Computed values

aluminum nitride, defect pair of beryllium replacing aluminum and germanium replacing aluminum (Be_Al–Ge_Al), charge -1, spin 1/2, about Cs symmetry, nucleus: Al with 4 N at 1.89 to 1.90 Å, 5.19 Å from the atom with the most spin, mean of 2 alike / PBEsol on HSE06 geometries (remark: this charge is never the stable one) / quadrupole coupling constant CQ(²⁷Al): 1.76 MHz / N↑ − N↓ in the atom's Voronoi cell: 0.005 electrons